DFT results

| Formula | Symmetry | System | Functional | Remark | Formation energy [eV] |
|---|---|---|---|---|---|
| cubic Pt7Ir | Fm-3m | neutral platinum vacancy (next to 2 Ir and 10 Pt), Ir-rich environment, 32 atoms per supercell | SevenNet-l3i5 (machine-learned potential) | - | 0.83 |
| triclinic V2TiZrSi8 | P1 | neutral vanadium vacancy (10-fold site), vs. pure elements, 36 atoms/cell | HSE | doubtful: it includes the strain energy of another functional's geometry | 1.62 |